Calculated properties

monoclinic (P21/c) Hf0.5Zr0.5O2 with Sr on 6.25% of the cation sites and compensating vacancies on 3.12% of the O sites, clamped to the polar phase's (111) plane at +2% biaxial strain, in its own lowest orientation, one quasi-random Hf15Zr15Sr2O62 cell by r2SCAN+rVV10 → effective coordination number of O 3.3, mean bond length of O 2.128 Å
Zn-doped m-Hf₀.₅Zr₀.₅O₂ (P21/c), 3.12 cat% Zn, with 1.56% compensating O vacancies, stress-free, Zr₁₆Hf₁₅ZnO₆₃ SQS supercell, one configuration by r2SCAN+rVV10 → effective coordination number of O 3.4, mean bond length of O 2.131 Å
P21/c monoclinic phase of ZrO₂ with Lu dopants on 6.25% of cation sites and Ta co-dopants on 6.25%, stress-free, Zr₂₈Lu₂Ta₂O₆₄ SQS supercell, one configuration by r2SCAN+rVV10 → effective coordination number of O 3.4, mean bond length of O 2.138 Å
tetragonal (P42/nmc) Hf₀.₅Zr₀.₅O₂ doped with 6.25 at.% Ce (cation basis), lattice-matched to the polar phase's (111) plane under -1% biaxial strain, own minimum-energy orientation, cation disorder from a single Hf₁₅Zr₁₅Ce₂O₆₄ SQS by r2SCAN+rVV10 → effective coordination number of O 3.3, mean bond length of O 2.154 Å